Simulation summary

When AlMn2CrB4 (Pmmm, #47) is calculated with HSE12s, the elastic Debye temperature is 1007 K. We ran GGA-PBEsol on Li5PTe (P4/mmm, #123) and found that its elastic Debye temperature is 422.4 K.